Calculated properties

Q: What does HSE give for I substituting for Cl in a sheet of ScOCl (1 in 8)?
A: The lattice parameter a is 3.490 angstrom, the b is 3.951 angstrom, the distance between the outermost atomic planes is 5.946 angstrom, the average of the 2 shortest interatomic distances from the doping site is 2.878 angstrom and the relative change in area per atom is 0.669 %.

Task: estimate the PET-OMat-S (machine-learned potential) result for the (001) surface plane of Mg1 Ni1 O3 (#62) (4.9 Å film).
Answer: specific surface energy 0.92 J m-2

Task: estimate the GGA-PBEsol result for AgAlSeS (I212121) (remark: doubtful: the cell and its end members may not have kept one structure).
Answer: ΔE$_{mix}$ vs. I$\bar{4}$2d AgAlS$_2$ and I$\bar{4}$2d AgAlSe$_2$ 4.936 meV/atom

Q: What does MACE-MPA-0 (machine-learned potential) give for the point defect Cl$_{\mathrm{P}}$ in Ge1 P3 Se4 Y8 (#166) (1 in 6)?
A: The substitution energy E$_{sub}$ is 0.68 eV.

Q: What does r²SCAN-L give for the point defect Mg$_{\mathrm{i}}^{0}$ in Cd2 Mg1 Se3 (#8) (24-atom cell, from the pure elements) (remark: doubtful: it includes the strain energy of another functional's geometry)?
A: The defect formation energy is 1.30 eV.

Task: estimate the TM result for the point defect Sn$_{\mathrm{Ga}}$ in B1 Ga2 La1 Ru2 (#123) (1 in 8) (remark: doubtful: it includes the strain energy of another functional's geometry).
Answer: substitution energy E$_{sub}$ 0.27 eV

Q: What does WC give for SrNi2Si (Pmmn)?
A: The electronic density of states near the Fermi level (within about 0.4 eV) is 0.480 states/eV per atom.

Q: What does r²SCAN give for Mg4Zr5 (I4/mmm)?
A: The electronic density of states near the Fermi level (within about 0.2 eV) is 1.013 states/eV per atom.

Q: What does HSE give for the (101) surface plane of Cu4 Pd5 (#139) (6.7 Å film) (remark: doubtful: it includes the strain energy of another functional's geometry)?
A: The specific surface energy is 1.52 J m-2.

Task: estimate the GGA-PBEsol result for Mo10 Ta1 (#12).
Answer: electronic density of states near the Fermi level (within about 0.4 eV) 0.594 states/eV per atom, arithmetic mean of the Voigt and Reuss shear moduli 125.8 GPa, polycrystalline Young's modulus (Hill) 327.7 GPa, Poisson's ratio from the Hill-averaged bulk and shear moduli 0.302, polycrystalline longitudinal sound velocity 6.320 km s⁻¹ and transverse sound velocity v$_t$ of the polycrystalline aggregate 3.367 km s⁻¹

Q: What does BEEF-vdW give for Fe2Pd6CuAg (Cm)?
A: The electronic density of states near the Fermi level (within about 0.4 eV) is 0.746 states/eV per atom, the DOS spin polarization near E$_F$ is -37.04 % and the highest spin moment of any atom is 3.014 μ_B.

Q: What does PBEsol+D3(BJ) give for a neutral Te vacancy (site 1 of 3) in Zn2SeTe (Cm) (36-atom cell, from the pure elements) (remark: doubtful: it includes the strain energy of another functional's geometry)?
A: The defect formation energy is 2.96 eV.

Task: estimate the WC result for the (11$\bar{2}$0) surface plane of Cu1 Ge1 Ti1 (#186) (6.1 Å film).
Answer: electronic density of states near the Fermi level (within about 0.2 eV) 0.795 states/eV per atom

Q: What does MACE-MPA-0 (machine-learned potential) give for La1 Si1 Zn3 (#107)?
A: The arithmetic mean of the Voigt and Reuss shear moduli is 45.65 GPa, the polycrystalline Young's modulus (Hill) is 113.9 GPa, the single-crystal elastic constant C11 is 131.4 GPa, the single-crystal elastic constant C12 is 32.12 GPa, the single-crystal elastic constant C13 is 58.72 GPa and the single-crystal elastic constant C33 is 115.2 GPa.

Task: estimate the HSE result for Ag1 Al6 Ga4 Li6 Pd1 (#189).
Answer: ΔE$_f$ -0.34 eV atom⁻¹

Task: estimate the PET-OMat-S+D3(BJ) (machine-learned potential) result for Ba4 Bi2 S1 (#12).
Answer: lowest zone-center optical phonon frequency (negative if imaginary) 40.51 cm^-1